Calculated properties

With DFT-r2SCAN, we obtain for tetragonal Tb2Pd2Sn (P4/mbm, No. 127) a NN Pd–Pd separation of 2.76 angstrom, a shortest Tb–Pd distance of 2.84 angstrom and a shortest Pd–Sn distance of 3.02 angstrom. With DFT-r2SCAN, we obtain for triclinic SrUO2(SeO3)2 (P-1, No. 2) a m_h* at 5° from [11−1] of 3.2 m_e, a m_h* at 10° from [1−10] of 8.1 m_e and a m_h* at 22° from [111] of 12 m_e. Calculations on orthorhombic YMg5Pd (Cmcm, No. 63) with DFT-r2SCAN yield a heat of formation of -0.32 eV atom⁻¹. Calculations on monoclinic NaFe2Cl8 (C2/m, No. 12) with r²SCAN+U+rVV10 yield a heat of formation of -1.04 eV atom⁻¹. With DFT-r2SCAN, we obtain for monoclinic La2CoRu (P21/m, No. 11) an elastic stiffness constant C46 of -2.2 GPa. Calculations on rhombohedral AgZn2Al (R3m, No. 160) with DFT-r2SCAN (remark: metallic, and in good metals electrons carry most of the heat) yield a K/μ of 3.88, a v_l of 4.23 km/s, a shear sound velocity of 1.85 km/s, a mean sound velocity v_m of 2.09 km/s, a T_Debye of 250 K and a minimum lattice thermal conductivity of 0.71 W/mK. With DFT-r2SCAN, we obtain for recoil-free γ-ray resonance absorption by tin-119 in orthorhombic Sc8FeSn2 (Immm, No. 71) a Sn isomer shift δ (vs. CaSnO3 or SnO2) of 1.56 mm/s, a ΔE_Q(Sn) of 0.32 mm/s, a main component V_zz of the EFG tensor at Sn of -3.75 ×10²¹ V/m² and a η of the EFG at Sn of 0.31. Calculations on CuNBr (P21/c) with r²SCAN+rVV10 shifted to the HSE06 gap yield a direct absorption edge (α = 1 μm⁻¹) of 3.55 eV, a calculated blueshift of the absorption onset from the bandgap of 0.03 eV, a direct absorption edge (α = 10 μm⁻¹) of 4.36 eV, a direct contribution to the absorption coefficient at 589 nm of 0.00 per μm and a limiting efficiency of a 0.5-micrometre-thick solar cell based on the direct absorption spectrum of 0.9 %.